Computed values

Within r²SCAN ΔSCF on HSE06 geometries, an O atom (bonded to 2 Si at 1.65 to 1.70 Å and 1 Hf at 2.18 Å; 4.4 Å into the amorphous HfSiO4 from the interface) in a stack of Si(001) with an overlayer of HfSiO₄ (remark: atoms' shifts narrowly missed their lab check; one small model of the interface) is found to have an O 1s XPS peak shift towards higher binding energy from the average position inside the amorphous HfSiO₄ of 1.63 eV.

Within HSE06 ΔSCF on r²SCAN+rVV10 geometries, an O atom (in C2H5O2; bonded to H and C) of reacted acetic acid (turned into C2H5O2 (with H from the slab, on Si)) on hydrogen-passivated Si(110) surface with one H per outermost Si atom (adsorption density 0.80 nm⁻²) (remark: not checked against measurements; other products may be lower) is found to have a BE(O 1s) − BE(O 1s of O bonded to H and C in gaseous AcOH) of -2.57 eV.